Compound & Space group & System & Theory & Remark & Net spin on the atom (in its Voronoi cell) [electrons] \\
\hline
beta-CSi & - & Si-site Au, 3C polytype, charge -1, spin 1, about C3v symmetry, nucleus: C with 3 Si at 1.81 to 1.82 Å and 1 Au at 2.11 Å, 2.11 Å from the atom with the most spin & r²SCAN on HSE06 geometries & the ground state is unsure & 0.039 \\
monoclinic HfO2 & P21/c & La on Hf's site next to Y on Hf's site, charge -1, spin 1/2, about C1 symmetry, nucleus: Y with 7 O at 2.15 to 2.46 Å, part of the defect, 2.17 Å from the atom with the most spin & PBEsol on HSE06 geometries & this charge is never the stable one & -0.005 \\